First-principles data

[r²SCAN] Ge1 Ir1 Ta1 (space group P-62m), on the lattice of TaNiGe: avg. NN distance r_NN = 2.458 angstrom, average distance from the Ir site to its 12 nearest neighbors = 2.709 angstrom
[r²SCAN] Co2 Ga1 Hf1 (space group P4/mmm), +3% biaxial strain in the (001) plane, other dimensions held: avg. NN distance r_NN = 2.651 angstrom, distance from gallium to the closest atom in its first coordination shell = 2.651 angstrom, maximum distance from Ga to its first-shell neighbors = 2.935 angstrom
[r2SCAN+D3(BJ)] S3 Se3 Sn2 Zr1 (space group P3m1), +1.5% uniaxial strain along [11-20], other dimensions held: avg. NN distance r_NN = 2.615 angstrom, distance from tin to the closest atom in its first coordination shell = 2.589 angstrom, maximum distance from Sn to its first-shell neighbors = 2.698 angstrom
[r²SCAN] Ag1 Cr1 Hf1 (space group P4/nmm), on the lattice of HfNbAg: avg. NN distance r_NN = 2.857 angstrom, average distance from the Cr site to its 14 nearest neighbors = 3.033 angstrom
[r²SCAN] Ba2Au2Sn (space group Immm), +3% biaxial strain in the (100) plane, other dimensions held: avg. NN distance r_NN = 3.191 angstrom, distance from barium to the closest atom in its first coordination shell = 3.479 angstrom, maximum distance from Ba to its first-shell neighbors = 4.259 angstrom
[GGA-PBEsol] Mg1 Na2 Sn1 Te4 (space group I-4), on the lattice of MgAg2SnTe4: avg. NN distance r_NN = 2.728 angstrom, average distance from the Na site to its 4 nearest neighbors = 2.847 angstrom
[r²SCAN] As1 Nb1 (space group I4_1md), +2.4% biaxial strain in the (100) plane, other dimensions held: avg. NN distance r_NN = 2.665 angstrom, distance from arsenic to the closest atom in its first coordination shell = 2.662 angstrom, maximum distance from As to its first-shell neighbors = 2.676 angstrom
[r²SCAN] Mn8SeTe7 (space group P3m1), on the lattice of Zn8SeTe7: avg. NN distance r_NN = 2.613 angstrom, average distance from the Mn site to its 4 nearest neighbors = 2.628 angstrom